Calculated properties

crystal, symmetry, case, theory, energy of formation [eV/atom]
TiRh₄Zn₂Ga, #123, -, r2SCAN, -0.78
BaGeAs, P-6m2, -, r2SCAN, -0.74
Pd₃Ga₂, #139, -, HSE06, -0.77
ZrAlB4, Pmmm, 1 + 1 superlattice, PET-MAD-S 1.6 (machine-learned potential), -0.49
ZrNi₂Zn₃, #191, -, LDA, -0.37
LaLi₅F₈, #119, -, PET-MAD-S 1.6 (machine-learned potential), -3.45
Sr₂LaNbO₆, #12, -, SevenNet-0 (machine-learned potential), -3.02
Ga₂SSe₂, #44, -, LDA, -0.61
Fr₂KYBr₆, #225, -, r2SCAN, -2.23
RbLiZrF6, P312, -, WC, -3.50
CdSbS₂Br, #12, -, PBEsol, -0.59
Al₂AsBi, #122, -, LDA, -0.22